[AM05] Ba2Ga2O5 (No. 12): electron band mass = 0.35 m_e
[SOGGA11] CsNa2SbS4 (I-42m) (remark: doubtful): electron band mass = 2.25 m_e
[r²SCAN] Cs2AgI (P4/mmm) (remark: doubtful): electron band mass = 0.44 m_e
[MS-B86bl] CdPb3Ga4O10 (No. 1): electron band mass = 0.69 m_e
[r²SCAN] Mg2SnGeP4 (No. 82) (remark: doubtful): electron band mass = 0.45 m_e
[PBEsol] LiNbSO6 (No. 146): electron band mass = 0.94 m_e
[optB88-vdW] BaSr5Si2O10 (No. 42): electron band mass = 0.43 m_e
[TM] MgCd2Zn2S5 (No. 44): electron band mass = 0.19 m_e
[PBEsol] InAlGa3PAs4 (Cm): electron band mass = 0.05 m_e
[r²SCAN] In2TeS4 (No. 87): electron band mass = 0.32 m_e
[r²SCAN] CsNaZn2P2 (No. 99): electron band mass = 0.17 m_e
[LDA] Ag2BiGaTe4 (No. 82): electron band mass = 0.27 m_e
[EV93] Ag2AlGaS3Te (No. 1): electron band mass = 0.21 m_e
[rMGGAC] RbAlSi (No. 194): electron band mass = 0.31 m_e
[GAM] PbCd4Se5 (Imm2): electron band mass = 0.84 m_e
[SCAN] HgZnSe2 (No. 26): electron band mass = 0.04 m_e
[LDA] Sn2SiN4 (P21/m): electron band mass = 0.26 m_e
[PBEsol] half-Heusler YNiBi (F-43m) (remark: doubtful: the gap is so narrow that the bands may be inverted): electron band mass = 0.71 m_e
[HSEsol] In3Ga3P5Bi (Cm): electron band mass = 0.09 m_e
[AK13] YSc2InN4 (No. 139): electron band mass = 0.46 m_e
[r²SCAN] TlGa2Al3As6 (P3m1): electron band mass = 0.06 m_e
[r²SCAN] Li5PO (No. 123): electron band mass = 0.48 m_e
[r²SCAN] CaSrGe (No. 216): electron band mass = 0.52 m_e
[r2SCAN+D3(BJ)-ATM+SOC] AgZnSH (No. 166) (remark: doubtful): electron band mass = 0.62 m_e
[MGGAC] In2GaAlSb4 (No. 82): electron band mass = 0.17 m_e
[PBEsol] Zr2N2O (No. 139) (remark: doubtful): electron band mass = 0.32 m_e
[PBEsol] ScSn2TaO6 (No. 38): electron band mass = 0.36 m_e
[r²SCAN] RbInS2 (I-4m2): electron band mass = 0.26 m_e
[PBEsol] InB4PSb3As (No. 1): electron band mass = 0.28 m_e
[PBEsol] YInAl2N4 (No. 82): electron band mass = 0.25 m_e
[r2SCAN+rVV10] Pt2Si2S5O (Cm): electron band mass = 0.51 m_e
[rVV10] Ca4O4BrCl3 (Cm) (remark: doubtful): electron band mass = 1.33 m_e